First-principles data

Task: estimate the HSE06 (partly with r2SCAN force constants) + T-matrix and Boltzmann transport result for Ce on Al's site in wurtzite AlN [P63mc] (charge +1, no free-carrier scattering, 1e20 defects/cm³) (remark: the same calculation in r2SCAN missed its lab check on dopants that give free carriers).
Answer: mode-averaged phonon scattering rate at 2 THz due solely to defect-induced mass disorder 3.2 ns⁻¹, mode-averaged phonon scattering rate at 3 THz due solely to defect-induced mass disorder 35 ns⁻¹, mode-averaged phonon scattering rate at 4 THz due solely to defect-induced mass disorder 350 ns⁻¹, mode-averaged phonon scattering rate at 6 THz due solely to defect-induced mass disorder 110 ns⁻¹, mode-averaged phonon scattering rate at 8 THz due solely to defect-induced mass disorder 59 ns⁻¹ and mode-averaged phonon scattering rate at 12 THz due solely to defect-induced mass disorder 72 ns⁻¹

Q: What does PBEsol (partly with r2SCAN force constants) + T-matrix and Boltzmann transport give for S replacing O in MgO (neutral charge state, defect density 1×10²⁰ cm⁻³) (remark: the same calculation in r2SCAN missed its lab check)?
A: The mode-averaged phonon scattering rate at 2 THz due solely to defect-induced mass disorder is 0.043 ns⁻¹, the mode-averaged phonon scattering rate at 3 THz due solely to defect-induced mass disorder is 0.23 ns⁻¹, the mode-averaged phonon scattering rate at 4 THz due solely to defect-induced mass disorder is 0.79 ns⁻¹, the mode-averaged phonon scattering rate at 6 THz due solely to defect-induced mass disorder is 5.3 ns⁻¹, the mode-averaged phonon scattering rate at 8 THz due solely to defect-induced mass disorder is 13 ns⁻¹ and the mode-averaged phonon scattering rate at 12 THz due solely to defect-induced mass disorder is 20 ns⁻¹.

Q: What does r2SCAN + T-matrix and Boltzmann transport give for Be replacing Zn in ZnInGaO4 [R3m] (ordered host, 1×10²⁰ defects per cm³ in charge state 0) (remark: this method missed its lab check; the real, disordered material conducts heat much less well)?
A: The mode-averaged phonon scattering rate at 0.5 THz due solely to defect-induced mass disorder is 0.0038 ns⁻¹, the mode-averaged phonon scattering rate at 1 THz due solely to defect-induced mass disorder is 0.059 ns⁻¹, the mode-averaged phonon scattering rate at 1.5 THz due solely to defect-induced mass disorder is 0.30 ns⁻¹, the mode-averaged phonon scattering rate at 2 THz due solely to defect-induced mass disorder is 1.0 ns⁻¹, the mode-averaged phonon scattering rate at 3 THz due solely to defect-induced mass disorder is 11 ns⁻¹ and the mode-averaged phonon scattering rate at 4 THz due solely to defect-induced mass disorder is 26 ns⁻¹.

Task: estimate the HSE06 (partly with r2SCAN force constants) + T-matrix and Boltzmann transport result for P replacing Ga in β-Ga2O3 [C2/m] (1 × 10²⁰ defects per cm³ on tetrahedral gallium sites, each of charge +2, excluding scattering by free electrons and holes) (remark: the same calculation in r2SCAN missed its lab check on dopants that give free carriers; the longest shear waves are probably too slow).
Answer: mode-averaged phonon scattering rate at 1 THz due solely to defect-induced mass disorder 0.023 ns⁻¹

Task: estimate the PBEsol (partly with r2SCAN force constants) + T-matrix and Boltzmann transport result for vanadium replacing Zn in ZnO (defect charge +3, concentration 1e20 cm⁻³, carrier-phonon scattering not included) (remark: the same calculation in r2SCAN missed its lab check on dopants that give free carriers).
Answer: mode-averaged phonon scattering rate at 1.5 THz due solely to defect-induced mass disorder 0.048 ns⁻¹, mode-averaged phonon scattering rate at 2 THz due solely to defect-induced mass disorder 0.17 ns⁻¹, mode-averaged phonon scattering rate at 3 THz due solely to defect-induced mass disorder 2.3 ns⁻¹ and mode-averaged phonon scattering rate at 4 THz due solely to defect-induced mass disorder 4.6 ns⁻¹

Q: What does r2SCAN + T-matrix and Boltzmann transport give for P on N's site in wurtzite InN [P63mc] (neutral, 1e20 defects/cm³) (remark: this method missed its lab check)?
A: The mode-averaged phonon scattering rate at 0.5 THz due solely to defect-induced mass disorder is 0.00044 ns⁻¹, the mode-averaged phonon scattering rate at 1 THz due solely to defect-induced mass disorder is 0.0069 ns⁻¹, the mode-averaged phonon scattering rate at 1.5 THz due solely to defect-induced mass disorder is 0.035 ns⁻¹, the mode-averaged phonon scattering rate at 2 THz due solely to defect-induced mass disorder is 0.12 ns⁻¹, the mode-averaged phonon scattering rate at 3 THz due solely to defect-induced mass disorder is 0.74 ns⁻¹ and the mode-averaged phonon scattering rate at 4 THz due solely to defect-induced mass disorder is 0.48 ns⁻¹.

Task: estimate the HSE06 (partly with r2SCAN force constants) + T-matrix and Boltzmann transport result for Si replacing P in zinc-blende BP [F-43m] (defect charge -1, concentration 1e20 cm⁻³, carrier-phonon scattering not included) (remark: the same calculation in r2SCAN missed its lab check on dopants that give free carriers; the change in the bonds probably reaches beyond the atoms calculated).
Answer: mode-averaged phonon scattering rate at 1.5 THz due solely to defect-induced mass disorder 0.00029 ns⁻¹, mode-averaged phonon scattering rate at 2 THz due solely to defect-induced mass disorder 0.00094 ns⁻¹, mode-averaged phonon scattering rate at 3 THz due solely to defect-induced mass disorder 0.0051 ns⁻¹, mode-averaged phonon scattering rate at 4 THz due solely to defect-induced mass disorder 0.018 ns⁻¹, mode-averaged phonon scattering rate at 6 THz due solely to defect-induced mass disorder 0.14 ns⁻¹ and mode-averaged phonon scattering rate at 8 THz due solely to defect-induced mass disorder 0.77 ns⁻¹

Q: What does PBEsol (partly with r2SCAN force constants) + T-matrix and Boltzmann transport give for Mg replacing Ge in zinc-blende Ge0.5Si0.5 [F-43m] (ordered structure, -2 charge state, defect concentration 1×10²⁰ cm⁻³, electron-phonon scattering neglected) (remark: the same calculation in r2SCAN missed its lab check on dopants that give free carriers; the change in the bonds probably reaches beyond the atoms calculated; the real, disordered material conducts heat much less well)?
A: The mode-averaged phonon scattering rate at 0.5 THz due solely to defect-induced mass disorder is 0.0052 ns⁻¹, the mode-averaged phonon scattering rate at 1 THz due solely to defect-induced mass disorder is 0.085 ns⁻¹, the mode-averaged phonon scattering rate at 1.5 THz due solely to defect-induced mass disorder is 0.45 ns⁻¹, the mode-averaged phonon scattering rate at 2 THz due solely to defect-induced mass disorder is 1.9 ns⁻¹, the mode-averaged phonon scattering rate at 3 THz due solely to defect-induced mass disorder is 21 ns⁻¹ and the mode-averaged phonon scattering rate at 4 THz due solely to defect-induced mass disorder is 51 ns⁻¹.

Q: What does PBEsol (partly with r2SCAN force constants) + T-matrix and Boltzmann transport give for Co on Al's site in zinc-blende AlP [F-43m] (charge -1, 3 unpaired electrons, no free-carrier scattering, 1e20 defects/cm³) (remark: the same calculation in r2SCAN missed its lab check on dopants that give free carriers; leaves out scattering by the defect's spin or reorientation)?
A: The mode-averaged phonon scattering rate at 1 THz due solely to defect-induced mass disorder is 0.065 ns⁻¹, the mode-averaged phonon scattering rate at 1.5 THz due solely to defect-induced mass disorder is 0.42 ns⁻¹, the mode-averaged phonon scattering rate at 2 THz due solely to defect-induced mass disorder is 2.0 ns⁻¹, the mode-averaged phonon scattering rate at 3 THz due solely to defect-induced mass disorder is 41 ns⁻¹, the mode-averaged phonon scattering rate at 4 THz due solely to defect-induced mass disorder is 37 ns⁻¹ and the mode-averaged phonon scattering rate at 6 THz due solely to defect-induced mass disorder is 21 ns⁻¹.

Q: What does PBEsol (partly with r2SCAN force constants) + T-matrix and Boltzmann transport give for N on P's site in zinc-blende InP [F-43m] (neutral, 1e20 defects/cm³) (remark: the same calculation in r2SCAN missed its lab check)?
A: The mode-averaged phonon scattering rate at 0.5 THz due solely to defect-induced mass disorder is 0.0013 ns⁻¹, the mode-averaged phonon scattering rate at 1 THz due solely to defect-induced mass disorder is 0.026 ns⁻¹, the mode-averaged phonon scattering rate at 1.5 THz due solely to defect-induced mass disorder is 0.27 ns⁻¹, the mode-averaged phonon scattering rate at 2 THz due solely to defect-induced mass disorder is 1.1 ns⁻¹ and the mode-averaged phonon scattering rate at 3 THz due solely to defect-induced mass disorder is 0.15 ns⁻¹.

Q: What does HSE06 (partly with r2SCAN force constants) + T-matrix and Boltzmann transport give for O replacing As in GaAs (neutral, off-center O, 1 unpaired electron, defect concentration 1×10²⁰ cm⁻³) (remark: the same calculation in r2SCAN missed its lab check; leaves out scattering by the defect's spin or reorientation)?
A: The mode-averaged phonon scattering rate at 0.5 THz due solely to defect-induced mass disorder is 0.0072 ns⁻¹, the mode-averaged phonon scattering rate at 1 THz due solely to defect-induced mass disorder is 0.12 ns⁻¹, the mode-averaged phonon scattering rate at 1.5 THz due solely to defect-induced mass disorder is 0.70 ns⁻¹, the mode-averaged phonon scattering rate at 2 THz due solely to defect-induced mass disorder is 3.6 ns⁻¹, the mode-averaged phonon scattering rate at 3 THz due solely to defect-induced mass disorder is 20 ns⁻¹ and the mode-averaged phonon scattering rate at 4 THz due solely to defect-induced mass disorder is 6.6 ns⁻¹.

Q: What does PBEsol (partly with r2SCAN force constants) + T-matrix and Boltzmann transport give for Si replacing As in InAs (defect charge -1, concentration 1e20 cm⁻³, carrier-phonon scattering not included) (remark: the same calculation in r2SCAN missed its lab check on dopants that give free carriers; the host's gap nearly or wholly closes in this functional)?
A: The mode-averaged phonon scattering rate at 0.5 THz due solely to defect-induced mass disorder is 0.012 ns⁻¹, the mode-averaged phonon scattering rate at 1 THz due solely to defect-induced mass disorder is 0.30 ns⁻¹, the mode-averaged phonon scattering rate at 1.5 THz due solely to defect-induced mass disorder is 4.6 ns⁻¹ and the mode-averaged phonon scattering rate at 2 THz due solely to defect-induced mass disorder is 4.9 ns⁻¹.

Task: estimate the HSE06 (partly with r2SCAN force constants) + T-matrix and Boltzmann transport result for Br replacing O in α-Al2O3 (defect charge +1, concentration 1e20 cm⁻³, carrier-phonon scattering not included) (remark: the same calculation in r2SCAN missed its lab check on dopants that give free carriers).
Answer: mode-averaged phonon scattering rate at 2 THz due solely to defect-induced mass disorder 0.49 ns⁻¹, mode-averaged phonon scattering rate at 3 THz due solely to defect-induced mass disorder 3.4 ns⁻¹, mode-averaged phonon scattering rate at 4 THz due solely to defect-induced mass disorder 20 ns⁻¹, mode-averaged phonon scattering rate at 6 THz due solely to defect-induced mass disorder 140 ns⁻¹, mode-averaged phonon scattering rate at 8 THz due solely to defect-induced mass disorder 68 ns⁻¹ and mode-averaged phonon scattering rate at 12 THz due solely to defect-induced mass disorder 30 ns⁻¹

Task: estimate the r2SCAN + T-matrix and Boltzmann transport result for H replacing P in GaP (charge state +2, off-center H, free-carrier scattering neglected, defect concentration 1×10²⁰ cm⁻³) (remark: this method missed its lab check on dopants that give free carriers; rough, as an atom is too loosely held to be harmonic).
Answer: mode-averaged phonon scattering rate at 0.5 THz due solely to defect-induced mass disorder 0.0016 ns⁻¹, mode-averaged phonon scattering rate at 1 THz due solely to defect-induced mass disorder 0.027 ns⁻¹, mode-averaged phonon scattering rate at 1.5 THz due solely to defect-induced mass disorder 0.15 ns⁻¹, mode-averaged phonon scattering rate at 2 THz due solely to defect-induced mass disorder 0.53 ns⁻¹ and mode-averaged phonon scattering rate at 3 THz due solely to defect-induced mass disorder 4.6 ns⁻¹

Q: What does r2SCAN + T-matrix and Boltzmann transport give for In on Si's site in beta-Si3N4 [P63/m] (charge -3, In relaxed off the site, like an interstitial beside a vacancy, no free-carrier scattering, 1e20 defects/cm³) (remark: this method missed its lab check on dopants that give free carriers; this method makes the pure crystal's conductivity far too high)?
A: The mode-averaged phonon scattering rate at 2 THz due solely to defect-induced mass disorder is 1.6 ns⁻¹, the mode-averaged phonon scattering rate at 3 THz due solely to defect-induced mass disorder is 15 ns⁻¹, the mode-averaged phonon scattering rate at 4 THz due solely to defect-induced mass disorder is 59 ns⁻¹, the mode-averaged phonon scattering rate at 6 THz due solely to defect-induced mass disorder is 190 ns⁻¹, the mode-averaged phonon scattering rate at 8 THz due solely to defect-induced mass disorder is 91 ns⁻¹ and the mode-averaged phonon scattering rate at 12 THz due solely to defect-induced mass disorder is 65 ns⁻¹.

Task: estimate the PBEsol (partly with r2SCAN force constants) + T-matrix and Boltzmann transport result for In on a lattice site in diamond (C) (defect charge -1, concentration 1e20 cm⁻³, carrier-phonon scattering not included) (remark: the same calculation in r2SCAN missed its lab check on dopants that give free carriers; from a small supercell, whose images affect the defect strongly).
Answer: mode-averaged phonon scattering rate at 4 THz due solely to defect-induced mass disorder 6.1 ns⁻¹, mode-averaged phonon scattering rate at 6 THz due solely to defect-induced mass disorder 110 ns⁻¹, mode-averaged phonon scattering rate at 8 THz due solely to defect-induced mass disorder 860 ns⁻¹, mode-averaged phonon scattering rate at 12 THz due solely to defect-induced mass disorder 100 ns⁻¹, mode-averaged phonon scattering rate at 16 THz due solely to defect-induced mass disorder 60 ns⁻¹ and mode-averaged phonon scattering rate at 24 THz due solely to defect-induced mass disorder 80 ns⁻¹